{"formula": "FeNiPt2", "sg": "P4/mmm", "xc": "DFT (r2SCAN)", "volume [Å^3/atom]": 13.5}
{"formula": "NiY2BaO5", "sg": "Immm", "xc": "r²SCAN+U", "max. atomic moment [μ_B]": 1.61, "net magnetization [T]": 0.00, "min(E_non-FM) − EFM [meV per magnetic atom]": -57}
{"formula": "LuCsO2", "sg": "R32", "xc": "DFT (r2SCAN)", "volume [Å^3/atom]": 22.8}
{"formula": "NbTiS4", "sg": "Pmma", "xc": "DFT (r2SCAN)", "volume [Å^3/atom]": 20.4}
{"formula": "Sn2Pd2Mg", "sg": "P-3m1", "case": "wavelength: 633, thickness: 10", "xc": "DFT-PBEsol", "lowest of the three principal plasma energies [eV]": 4.32, "intermediate-to-maximum principal plasma frequency ratio": 0.77, "reflectance R at λ = 633 nm [%]": 57, "Q_LSP (−ε′/ε″) at 633 nm": 0.00, "L* colour parameter": 81, "CIELAB red–green component": -4}
{"formula": "K2ZnSiO4", "sg": "I-4", "xc": "at 0 K, LDA", "largest linear electro-optic coefficient at constant strain [pm/V]": 2.06, "highest clamped EO figure of merit n³r [pm/V]": 10.5, "maximum clamped n³r/ε (ε along the applied field) [pm/V]": 1.20}
{"formula": "V2AlCoO8", "sg": "Cm", "xc": "DFT (r2SCAN)", "remark": "without LO-TO splitting", "ω_max(Γ) [cm^-1]": 978}
{"formula": "NaAs4O6I", "sg": "P6/mmm", "xc": "r²SCAN+rVV10", "remark": "without LO-TO splitting", "ω_max(Γ) [cm^-1]": 800}
{"formula": "Ag2LiSb", "sg": "Cmcm", "xc": "DFT (r2SCAN)", "volume [Å^3/atom]": 20.8}
{"formula": "BaCsP", "sg": "P4/nmm", "xc": "DFT (r2SCAN)", "formation energy per atom [eV atom⁻¹]": -0.86}
{"formula": "TiSe3 (titanium triselenide)", "sg": "Pmmn", "case": "temperature: 600, doping: 21", "xc": "a relaxation time of 10 fs in r²SCAN with spin-orbit coupling", "maximum n-type power factor at 600 K (τ = 10 fs) [μW/(cm K²)]": 81.2, "maximum p-type power factor at 600 K (τ = 10 fs) [μW/(cm K²)]": 13.2}
{"formula": "RhAcC", "sg": "P42/mmc", "xc": "DFT-PBEsol", "line resistivity at 8 nm linewidth and 300 K (square cross-section) [uOhm cm]": 17.9}
{"formula": "Ag2Sr2I", "sg": "R-3m", "xc": "r²SCAN+rVV10", "formation energy per atom [eV atom⁻¹]": -0.75}
{"formula": "Ba2GaSi3", "sg": "P3m1", "xc": "DFT-PBEsol", "line resistivity at 8 nm linewidth and 300 K (square cross-section) [uOhm cm]": 61.2}
{"formula": "PtMgBaK2", "sg": "P4/nmm", "xc": "DFT (r2SCAN)", "formation energy per atom [eV atom⁻¹]": -0.43}
{"formula": "Sr4N2HBr", "sg": "R-3m", "xc": "hybrid DFT (HSE06)", "volume [Å^3/atom]": 22.1}
{"formula": "TaAcRa2O6", "sg": "R-3", "xc": "DFT (r2SCAN)", "density [g/cm^3]": 9.14, "energy relative to competing phases [meV atom⁻¹]": -16, "E_coh [eV atom⁻¹]": 6.41}
{"formula": "ZrCuTlSe3", "sg": "Cmcm", "xc": "DFT (r2SCAN)", "net spin moment [Bohr magnetons per atom]": 0.00}
{"formula": "RuBaBH", "sg": "P4/nmm", "case": "compare: mixture", "xc": "BEEF-vdW against the same mixture", "BEEF-vdW energy relative to the mixture of competing phases [meV atom⁻¹]": 31}
{"formula": "SrLiN", "sg": "P42/mmc", "xc": "optB86b-vdW", "calculated minimum vertical gap between the valence and conduction bands [eV]": 0.87}
{"formula": "ZnTe2O5", "sg": "Pbcn", "xc": "DFT (r2SCAN)", "net spin moment [Bohr magnetons per atom]": 0.00}
{"formula": "La2CaGeCl4", "sg": "P-3m1", "xc": "r²SCAN+rVV10", "volume [Å^3/atom]": 29.2}
{"formula": "MoLi3O4", "sg": "P-1", "xc": "DFT (r2SCAN)", "calculated minimum vertical gap between the valence and conduction bands [eV]": 1.14}
{"formula": "BaAg2Se2", "sg": "P-3m1", "xc": "r²SCAN+rVV10", "volume [Å^3/atom]": 26.2}
{"formula": "CuBaF", "sg": "R-3m", "xc": "DFT (r2SCAN)", "formation energy per atom [eV atom⁻¹]": -2.00}
{"formula": "Ni4CaBaP4", "sg": "P4/mmm", "xc": "PBEsol, harmonic", "minimum PBEsol ω_opt at Γ (< 0 if imaginary) [cm^-1]": 84, "ω_max(Γ) (PBEsol, no NAC) [cm^-1]": 341, "lowest cell-doubling zone-boundary phonon frequency from PBEsol (imaginary frequencies given as negative) [cm^-1]": 47, "GGA-PBEsol frequency of the leading phonon instability (negative, 0 if absent) [cm^-1]": 0, "PBEsol highest phonon frequency ω_max [cm^-1]": 352, "average phonon frequency (PBEsol) [cm^-1]": 213}
{"formula": "half-Heusler IrHfSb", "case": "start: r²SCAN", "xc": "GW (G₀W₀@r²SCAN)", "calculated E_gap [eV]": 1.61}
{"formula": "Sb16O23", "sg": "P-421m", "case": "gap: HSE06, wavelength: 589, thickness: 500", "xc": "r²SCAN with independent particles and HSE06's gap, at 589 nm", "real part of the refractive index at 589 nm (provided the direct gap exceeds the photon energy)": 2.22, "birefringence at 589 nm (if below the direct band gap)": 0.061}
{"formula": "BiRuTh", "sg": "F-43m", "xc": "DFT-PBEsol", "net spin moment [Bohr magnetons per atom]": 0.00}
{"formula": "Pd2Cu2Cd3Sn", "sg": "R-3m", "xc": "r²SCAN+rVV10", "density [g/cm^3]": 10.14, "energy relative to competing phases [meV atom⁻¹]": 41, "E_coh [eV atom⁻¹]": 3.30, "density of states at the Fermi energy [per eV per atom]": 0.30}
{"formula": "GaCs7P8O24", "sg": "P1", "xc": "hybrid DFT (HSE06)", "calculated E_gap [eV]": 5.56}
{"formula": "Th2N2ClF", "sg": "R3m", "xc": "hybrid DFT (HSE06)", "net spin moment [Bohr magnetons per atom]": 0.00}